{"compound": "BiCuO₂", "space_group": "P2₁/m", "method": "hybrid DFT (HSE06)", "net magnetic moment μ [μB/atom]": 0.00}
{"compound": "GeSi₁₃C₁₄", "space_group": "Pmm2", "method": "DFT (r2SCAN)", "electronic contribution to the dielectric constant from r2SCAN": 6.59}